tetragonal perovskite SrHfO₃
functional: DFT (PBEsol)
remark: doubtful; without LO-TO splitting
highest zone-center phonon frequency: 827 cm-1

HfZr2TiN2 (Pm)
functional: SevenNet-l3i5 (machine-learned potential)
remark: without LO-TO splitting
highest zone-center phonon frequency: 489 cm-1

MnFeCo₄Ga₂ (P4/mmm, #123)
functional: DFT-LDA
remark: without LO-TO splitting
highest zone-center phonon frequency: 313 cm-1

Ti2FeCoSb2 (R3m)
functional: SevenNet-0 (machine-learned potential)
remark: without LO-TO splitting
highest zone-center phonon frequency: 215 cm-1

PbZrN₂ (R-3m, #166)
functional: BEEF-vdW
remark: without LO-TO splitting
highest zone-center phonon frequency: 528 cm-1

Co₄Ga (I4/m, #87)
functional: DFT-LDA
remark: without LO-TO splitting
highest zone-center phonon frequency: 280 cm-1

KCuMnCl₆ (P312, #149)
functional: DFT (PBEsol)
remark: doubtful; without LO-TO splitting
highest zone-center phonon frequency: 299 cm-1

Ba₉Ge₄O (I4/m, #87)
functional: SevenNet-0 (machine-learned potential)
remark: without LO-TO splitting
highest zone-center phonon frequency: 216 cm-1

V₃WCN₂ (Imm2, #44)
functional: PET-OMAD-S (machine-learned potential)
remark: without LO-TO splitting
highest zone-center phonon frequency: 729 cm-1

CuPtO₃ (Cmmm, #65)
functional: MACE-MPA-0 (machine-learned potential)
remark: without LO-TO splitting
highest zone-center phonon frequency: 519 cm-1

Ni3Pd (I4/mmm)
functional: DFT (PBEsol)
remark: without LO-TO splitting
highest zone-center phonon frequency: 277 cm-1

Co3Pt3Cu (Cm)
functional: EAM (force field)
remark: without LO-TO splitting
highest zone-center phonon frequency: 263 cm-1

SrZn₂Au₂Al₂ (R-3m, #166)
functional: DFT (PBEsol)
remark: without LO-TO splitting
highest zone-center phonon frequency: 304 cm-1

TiRuPtAl (I-4m2, #119)
functional: SevenNet-0 (machine-learned potential)
remark: doubtful: it relaxed to a cell whose proportions differ from the given one's by over 8%; without LO-TO splitting
highest zone-center phonon frequency: 252 cm-1

C10H6N2O4 (P-1), at 3 GPa
functional: r2SCAN+D3(BJ)
remark: without LO-TO splitting
highest zone-center phonon frequency: 3307 cm-1

LaCrH₆ (R-3m, #166)
functional: HSE06 hybrid DFT
remark: not the ground state; without LO-TO splitting
highest zone-center phonon frequency: 1727 cm-1